Calculated properties

Compound, Case, Functional, Bi–O_w Wiberg bond index (min), Highest Wiberg bond index (WBI) between Bi and a coordinated water molecule
[Bi(H2O)8]3+ in water, "square antiprismatic, singlet", ωB97M-V/SMD//B3LYP-D4 with no outer waters, 0.23, 0.24